Calculated properties

Ge8SnSi in Cm / rev-vdW-DF2 (remark: doubtful: it includes the strain energy of another functional's geometry) / energy of mixing from Ge4Si and Ge4Sn in the C2/m structure 7.585 meV/atom